{"formula": "Cs2Pm2US6", "sg": "C2/m, #12", "xc": "r²SCAN+rVV10", "net magnetic moment excluding 4f moments [μB per formula unit]": 0.00}
{"formula": "Pd4Pt4Bi", "sg": "I4/mmm, #139", "xc": "r²SCAN", "6p orbital population per Bi atom (occupied states)": 2.9, "occupied Bi 6p band center relative to the Fermi level [eV]": -4.85}